First-principles data

compound & symmetry & case & functional & lowest zone-centre optic mode frequency (negative when imaginary) [cm-1] \\
\hline
rock-salt TiN & - & +3.6% biaxial strain parallel to (001) & SevenNet-l3i5 (machine-learned potential) & 388.2 \\
InGaAlSb3 & P3m1 & - & PBE & 33.06 \\